First-principles data

DFT (PBEsol) run on ZnWN2 (space group P63mc), Bi substituting for W, 1 in 8 finished: substitution energy E_sub = 8.34 eV
DFT (PBEsol) run on intermetallic SrCaPtAl (space group R3m, #160), Au_Pt, 25% Au finished: electronic density of states near the Fermi level (within about 0.4 eV) = 0.789 states/eV per atom
r2SCAN meta-GGA run on Hg3SSe2(0 1 0) surface (space group Cc, #9), 19.3 Å film finished: surface energy σ = 0.22 J m-2
r2SCAN+D3(BJ) run on V2MoSe6 (vanadium molybdenum selenide) (space group C2/m, #12), 2D sheet, 1 layer finished: mean nearest-neighbor separation = 2.431 Å, thickness between the outermost atoms = 3.457 Å, a-axis lattice constant = 3.311 Å, b-axis lattice constant = 17.24 Å
DFT (PBEsol) run on Zr4VCN4 (space group P1) finished: electronic density of states near the Fermi level (within about 0.4 eV) = 0.389 states/eV per atom
r2SCAN meta-GGA run on Sr2NiGe (strontium nickel germanide) (space group R3m, #160) finished: a-axis lattice constant = 4.222 Å, c-axis length = 24.62 Å
BLYP run on VCr2AlB4 (vanadium chromium aluminum boride) (space group Pmmm, #47), N_i^{×}, 32-atom cell finished: electronic density of states near the Fermi level (within about 0.4 eV) = 0.371 states/eV per atom
MACE-MPA-0 (machine-learned potential) run on KNaPdAs2 (space group Cmcm) finished: formation energy = -0.51 eV per atom
HSEsol run on Mg4CuO5 (magnesium copper oxide) (space group I4/mmm, #139), (1 1 0) surface plane, 4.2 Å film finished: total magnetic moment per atom = 0.10 μB/atom
r2SCAN meta-GGA run on intermetallic CaIrSn (space group P31m, #157) finished: a-axis lattice constant = 7.181 Å, c-axis length = 4.311 Å
r2SCAN+rVV10 run on intermetallic Ti2NbCo2Al3 (space group Pmm2, #25), N_i^{×}, 32-atom cell (remark: doubtful) finished: electronic density of states near the Fermi level (within about 0.4 eV) = 0.616 states/eV per atom, spin polarisation in the vicinity of the Fermi level = 19.58 %, total spin magnetic moment of the cell = 6.539 μ_B, largest atomic spin magnetic moment = 1.289 μ_B
r2SCAN meta-GGA run on Ge5Si4Sn3 (space group Pm, #6), B_Si (next to 3 Ge and 1 Si), 6.25% B finished: a-axis lattice constant = 7.060 Å, b-axis lattice constant = 4.069 Å, c-axis length = 10.10 Å, mean dopant–neighbour distance over the 4 closest atoms = 2.176 Å, ΔV_atom/V_atom = -1.739 %